DFT results

Calculations on intermetallic In₇Sn₂ [P-31m] (biaxially strained by +0.8% in the (11-20) plane) with HSE12s (remark: doubtful) yield an average DOS within approximately ±0.2 eV of the Fermi level of 0.416 states/eV per atom.
Calculations on the manganese cadmium zinc oxide Mn₂CdZnO₄ [I-42m] (cell parameters taken from Mg₂CdZnO₄) with DFT (LDA) yield an average DOS within approximately ±0.2 eV of the Fermi level of 0.230 states/eV per atom, a spin polarization P close to the Fermi level of 84.70 % and a maximum atom-resolved spin moment of 4.205 μ_B.